DFT results

crystal & symmetry & method & calculated lowest direct bandgap [eV] \\
\hline
HgIn$_2$Ga$_2$As$_4$S & #160 & HSE06 & 0.42 \\